Simulation summary

The etch step (*Ge)2(*GeI)GeI + H(g) → Ge-H-Ge, with the radical bridging the two atoms whose bond has parted (H• breaking the Ge-Ge dimer bond) on Ge(100)-(2×1), with one I on each dimer atom (1.28 nm² cell) was studied in r²SCAN+rVV10 (remark: its electronic state is in doubt), where its bond distance of the new Ge–H bond in the final state equals 1.70 Å.